{"compound": "SnGe9", "space_group": "P2/c", "system": "(010) face", "method": "r2SCAN+rVV10", "surface energy [J m-2]": 1.2}
{"compound": "ZrPb2", "space_group": "I4/mcm", "system": "(110) face", "method": "DFT-r2SCAN", "surface energy [J m-2]": 0.7}
{"compound": "CoPd2Pt2", "space_group": "R-3m", "system": "(01-15) surface", "method": "DFT-r2SCAN", "surface energy [J m-2]": 1.7}
{"compound": "CaMgCu2Al2", "space_group": "Cmmm", "system": "(010) face", "method": "DFT-PBEsol", "surface energy [J m-2]": 1.0}
{"compound": "Cs3LaThSnS6", "space_group": "P6322", "system": "(11-22) face", "method": "r2SCAN+rVV10", "surface energy [J m-2]": 0.5}
{"compound": "Pt4CuAg3", "space_group": "P2/m", "system": "(110) face", "method": "r2SCAN+rVV10", "surface energy [J m-2]": 1.9}
{"compound": "Ir2(SO4)3", "space_group": "P21/c", "system": "(101) face", "method": "DFT-r2SCAN", "remark": "may be polar", "surface energy [J m-2]": 1.1}
{"compound": "MoIn31Sn16SbTe15", "space_group": "P1", "system": "(010) surface", "method": "r2SCAN+rVV10", "remark": "may be polar", "surface energy [J m-2]": 0.6}